Calculated properties

compound, symmetry, system, functional, remark, result
cubic AlRu, "Pm-3m, #221", "Cu_Ru + N_i defect complex, CsCl-type structure, 108-site supercell, separation 4.69 Å, 1 shared host neighbour, N with 2 Al and 4 Ru neighbours", PBEsol on rescaled r2SCAN geometries, not checked against measurements, binding energy of the complex (positive if association is favoured) -0.067 eV
clean W(110), -, "Br atom (bonded to 3 W of the surface; one of 2 alike) of reacted TiBr4 (split into Br2Ti (on W) and 2 × Br (on W)), 0.88 nm⁻² coverage", PBEsol ΔSCF on r2SCAN+rVV10 geometries, "its lab check passed, but had no case like this; other products may be lower", "Br 3d5/2 binding energy (referenced to the Fermi level, calibrated to one measured line) 69.97 eV"
CHN(CH)CH2CHN(ads) → CHN(CH)CHCHN(ads) + H(ads) on CoSi2(110) with mixed Co/Si termination, -, -, r2SCAN+rVV10//rev-vdW-DF2, the same calculation in rev-vdW-DF2 missed its lab check, activation barrier relative to the adsorbed reactant 0.98 eV
gaseous IrCp(OH2), -, name: aqua(cyclopentadienyl)iridium, binary-encounter-Bethe (BEB) theory on G0W0 levels//ωB97X-D3(BJ), not checked against measurements; a ground state's spin is unsure, maximum total electron-impact ionization cross section 25.6 Å²; electron energy E_max at peak ionization cross section 66 eV
monoclinic HfO2, P21/c, "Mg on Hf's site next to W on Hf's site, charge -1, spin 1/2, about C1 symmetry, nucleus: Hf with 7 O at 2.04 to 2.24 Å, 3.48 Å from the atom with the most spin", HSE06, hardly checked against measurements for such a metal; the isotropic part lacks core polarization, Hf-177 isotropic HFCC 6.83 MHz; dipolar ¹⁷⁷Hf hyperfine coupling constant T (A∥ = a_iso + 2T) 0.24 MHz
amorphous SiO2 slab bearing 4.1 OH per square nanometer of surface, -, "band of the C-H stretch of CH bonded to two C and Hf (5 modes per cell) at the reacting site after the step O-H* + (O)2Hf(C5H5)(NMe2)* → (O)3Hf(C5H5)* + HNMe2 (earlier: HfCp(NMe2)3 binds at O-H and loses NMe2 as HNMe2, then the grafted group loses NMe2 as HNMe2 to another O-H), cell area 1.5 nm²", PBEsol, "not checked against measurements; one small patch, and a learned potential made the glass; the product may have lower forms", IR intensity per cell with the field normal to the surface 0.6 km/mol
bulk Ge (Fd-3m) containing Ti_Ge defects at a site fraction of 1.56% (6.8×10²⁰ cm⁻³), -, "regularly spaced neutral dopants, constrained to the pristine r2SCAN cell, no SO coupling, CBM assigned to the L point", LAK on r2SCAN geometries, not checked against measurements, "calculated average energy of the dopant-induced band in the gap above Ev 0.87 eV; calculated lower edge of the impurity band (IB) in the bandgap relative to EV 0.74 eV; calculated top of the impurity band in the band gap, measured from the valence band maximum 0.98 eV; in-gap impurity band (IB) occupancy 0.0 %; Ti contribution to the impurity band in the band gap 76 %; projection of the in-gap impurity band onto the atoms adjacent to Ti 4 %"
monoclinic ZrO2, P21/c, "Co on Zr's site, charge +1, spin 2, about C1 symmetry, nucleus: Co with 6 O at 1.73 to 2.19 Å, part of the defect and with the most spin", DD-PBE0 on HSE06 geometries, "a lower, rearranged state exists; the ground state is unsure", spin density integrated over the atom's Voronoi cell 2.538 electrons
β-Ga2O3, C2/m, "C on O's site next to Sn on Ga's site, charge 0, spin 1/2, on the Ga site with 6 O at a mean 2.00 Å and the O site with 3 Ga at a mean 1.87 Å, about Cs symmetry, nucleus: Ga with 6 O at 1.95 to 2.11 Å, 3.36 Å from the atom with the most spin", HSE06, this charge is never the stable one; the isotropic part lacks core polarization, gallium-69 hyperfine parameter along the principal axis of weakest coupling -7.39 MHz; gallium-69 hyperfine parameter along the principal axis of second-strongest coupling -8.43 MHz; largest-magnitude principal value of the ⁶⁹Ga hyperfine tensor -8.43 MHz
"Ta-terminated θ-TaN(0001) slab, bare", -, "etch step NF3(g) → 2 F (each on 3 Ta) + NF (on 3 Ta) (NF3 breaking its N-F bond), 0.89 nm² surface cell", RPBE//r2SCAN+rVV10, "not checked against measurements; the surface is metastable, as it has a lower form", "Eb,rev 10.08 eV"
HfO2/SiO2/Si(001), -, O atom (bonded to 3 Hf at 2.01 to 2.11 Å; 2.5 Å from the defect's centre; 4.5 Å into the amorphous HfO2 from the SiO2/HfO2 interface nearest the channel's upper face) at an O vacancy (charge 0; 3.5 Å into the amorphous HfO2 from the SiO2/HfO2 interface nearest the channel's upper face) in a stack, HSE06 ΔSCF, atoms' shifts narrowly missed their lab check; one small model of the interface, O 1s core-level shift relative to the same atom in the defect-free structure 0.05 eV
Al(CH3)2Cl adsorbed on Al-terminated Al3Ta(110) precovered with 5.7 I per nm², -, surface cell area 1.4 nm², r2SCAN+rVV10//rev-vdW-DF2, the same calculation in rev-vdW-DF2 missed its lab check on clean surfaces; it binds differently on the clean surface, "change in adsorbate binding energy from the clean surface (positive = weakened, negative = strengthened) 0.62 eV"
cubic Ir, "Fm-3m, #225", "cleavage along a (111) plane decorated with C interstitials, Γ_C = 3.91 nm⁻² (1 per 4 primitive 2D cells), cell charge q = 0, cleaved between atomic planes spaced by 2.22 Å", PBEsol on rescaled r2SCAN geometries, not checked against measurements, "change in rigid work of separation per C atom relative to the pure crystal -1.56 eV; critical stress σc for rigid cleavage, estimated at the r²SCAN peak-stress opening 39.4 GPa; relative change in maximum cleavage stress with respect to the pristine crystal, estimated at the separation where the r²SCAN traction peaks -12.0 %"
diamond cubic Si, Fd-3m, "Se on Si's site next to Zn on Si's site, charge +1, spin 1/2, about Cs symmetry, nucleus: Si with 4 Si at 2.35 to 2.36 Å, 3.8 Å from the atom with the most spin, mean of 2 alike, the higher in isotropic coupling's size of 2 such", HSE06, probably depends on the cell's size; the isotropic part lacks core polarization, ²⁹Si isotropic hf coupling (Axx + Ayy + Azz)/3 -5.65 MHz; ²⁹Si anisotropic hyperfine parameter b (with A∥ = a + 2b) -3.05 MHz
β-phase Ga2O3 (C2/m) at a doping level of 3.2×10²¹ cm⁻³ (P substituting for 8.33% of the Ga atoms), -, "periodic dopant array (neutral), site among 4 O, lattice not relaxed for doping (undoped r2SCAN), Cs point group at the site", r²SCAN, "not checked against measurements; another form is close in energy, and other methods may prefer it", average distance from P to its nearest neighbors 1.992 Å; smallest interatomic separation between P and its nearest neighbors (NN) 1.568 Å; maximum P–ligand bond length 3.146 Å; P displacement from the substitutional site 1.08 Å; mean undoped-host bond length at the substitution site 1.847 Å; mean Δa/a0 (free cell) 0.227 %
(0001)-oriented α-Al2O3 with a hydroxylated surface (15.3 bridging OH sites/nm²), -, "band of the bend of OH bonded to two Al (the 2nd highest in wavenumber of 3 such; 2 modes per cell) at the reacting site before the step O-H* + O-HfCl3* → (O)2HfCl2* + HCl (earlier: HfCl4 binds at O-H and loses Cl as HCl), cell area 1.4 nm²", r2SCAN+rVV10, -, band composition (share of the assigned motion) 80 %